Calculated properties

Cr3Li3SiO8 (P2/m, no. 10) by r2SCAN+U → calculated smallest direct gap 3.63 eV
Ga2TeS2 (I41md, no. 109) by HSEsol → calculated smallest direct gap 3.11 eV, calculated Eg (with SOC) 2.86 eV, D_calc 4.36 g/cc, energy relative to competing phases -20 meV atom⁻¹
In3Au3P4 (R3m, no. 160) by hybrid DFT (HSE06) → calculated smallest direct gap 0.99 eV
Mn3Cs4F12 (I4/mmm, no. 139) by r2SCAN+U → calculated smallest direct gap 1.43 eV
MgTlPS4 (I222, no. 23) by hybrid DFT (HSE06) → calculated smallest direct gap 3.83 eV
HgSr2F6 (I4/mmm, no. 139) by hybrid DFT (HSE06) → calculated smallest direct gap 4.70 eV
CaRbCl3 (Cmcm, no. 63) by hybrid DFT (HSE06) → calculated smallest direct gap 6.76 eV
Br2O3 (P1) by hybrid DFT (HSE06) → calculated smallest direct gap 3.45 eV
AgTeI (P41) by hybrid DFT (HSE06) → calculated smallest direct gap 1.49 eV
InBiO3 (Pnma, no. 62) by HSE06+D3 → calculated smallest direct gap 3.91 eV, calculated Eg (with SOC) 3.47 eV, D_calc 9.28 g/cc, energy relative to competing phases 30 meV atom⁻¹
BaZnO2 (I-42d) by hybrid DFT (HSE06) → calculated smallest direct gap 3.94 eV
BeCN2 (P42/mmc, no. 131) by DFT (r2SCAN) → calculated smallest direct gap 4.10 eV